WTiSiGe₃ [C2], neutral point defect V_{W}, 36-atom cell by r²SCAN => DOS near E_F (about ±0.4 eV) 0.367 states/eV per atom
Ni₈Te [I4/mmm] by SevenNet-0 (machine-learned potential) => formation enthalpy 0.02 eV/atom
Rh₂Pt₃ (110) surface [I4/mmm], 7.7 Å film by HSE06 => calculated energy band gap 0.00 eV
Ru2Pt5AgAl7 [Cm], neutral Pt vacancy (site 5 of 5), 45-atom cell, from the pure elements by AM05 (remark: doubtful: it includes the strain energy of another functional's geometry) => defect formation energy 2.25 eV
Hf3N [R-3c], (11-20) surface, 11.0 Å film by r2SCAN+SOC => vacuum work function 3.33 eV
CaZnAs (110) surface [C2/m], 11.6 Å film by HSE06 => electron affinity χ 2.79 eV
CdZn2Se3 [P31m] by HSE12s+SOC => calculated energy band gap 1.95 eV
Ag₂HgI₄ (silver tetraiodomercurate) [I4̄2m], point defect Zn_{Hg}, 1 in 8 by PBEsol => substitution energy E_sub -0.75 eV
Cd2Hg3Zn3S8 [P-4], Mg substituting for Zn (site 1 of 2), 1 in 6 by PBEsol => substitution energy E_sub -1.16 eV
WRuO₄ [Cmmm], neutral point defect Ru_{W}, 24-atom cell, from the pure elements by optB88-vdW (remark: doubtful: it includes the strain energy of another functional's geometry) => defect formation energy 2.50 eV
Tc₂P₃ (100) surface [C2/m], 20.4 Å film by PBEsol => vacuum work function 5.11 eV
PuRu2Si2 [I4/mmm] by HSE06 => DOS near E_F (about ±0.4 eV) 0.384 states/eV per atom, spin polarisation near the Fermi level -1.88 %, largest local spin magnetic moment μ_spin 4.852 μ_B